r2SCAN gives Mg3Rh4Ga (space group R-3m, #166) an unscreened intraband plasma energy of 6.13 eV, a first (lowest) plasmon energy of 16.77 eV, a negative of the ratio of the real to the imaginary part of the permittivity at 633 nm of 0.27, a solar absorptance αs (opaque) of 35 %, a daylight transmittance of a 10 nm film of 33 % and a hyperbolic bandwidth of 0.00 eV.
r2SCAN gives Y2Rh7P4 (space group Pmn21) a N_4d(EF) of Y in states/(eV·Y atom) of 0.38, a N_4d(EF) of Rh in states/(eV·Rh atom) of 0.55 and a N_3p(EF) of P in states/(eV·P atom) of 0.26.
r2SCAN+rVV10 predicts that ordered Cs1.5K0.5CdCl4 (space group P-3m1, #164) has an average partial charge on cesium by Bader partitioning of 0.89 e, an average partial charge on potassium by Bader partitioning of 0.84 e, an average partial charge on cadmium by Bader partitioning of 1.16 e and an average partial charge on chlorine by Bader partitioning of -0.73 e.
r2SCAN gives Mg17CoAl11 (space group Cm, #8) a shortest Co–Al bond length of 2.45 Å, a dNN(Al–Al) of 2.64 Å, a shortest Mg–Co bond length of 2.79 Å, a shortest Mg–Al bond length of 2.82 Å and a dNN(Mg–Mg) of 2.94 Å.
r2SCAN predicts that PdAu4Zn (space group C2/m, #12) has an elastic modulus c44 of 28.8 GPa, an elastic modulus c55 of 23.4 GPa, an elastic modulus c66 of 31.3 GPa, an elastic modulus c15 of 13.5 GPa, an elastic modulus c25 of -10.9 GPa and an elastic modulus c35 of 1.7 GPa.
r2SCAN gives ScGa7N8 (space group Cm) an electron density-of-states effective mass of 0.21 m₀, a conduction band effective density of states Nc at 300 K of 2.4e+18 cm⁻³, an energy difference between the first and second conduction bands of 1.94 eV, a mh* of 1.8 m₀, a density-of-states mass md* for holes of 2.8 m₀ and an effective density of states for holes at T = 300 K of 1.2e+20 cm⁻³.
r2SCAN+U gives fresnoite-type Ba2VSi2O8 a V quadrupolar coupling magnitude of 13.2 MHz, a V NQR frequency ν_NQR (highest line) of 2.83 MHz, an electric field gradient Vzz at Si of 2.96 ×10²¹ V/m² and a ηQ(Si) of 0.91.
r2SCAN predicts that Sc2Pd2Ga3Ge (space group Cm, #8) has a reflectance at 450 nm of 51 %, a reflectance at 550 nm of 53 %, a reflectance at 633 nm of 54 % and a reflectance at 650 nm of 54 %.